{"formula": "SrCrCuAs2 (strontium chromium copper arsenide)", "sg": "I-4m2, tetragonal", "xc": "r²SCAN", "DOS at the Fermi level [per eV per atom]": 0.38}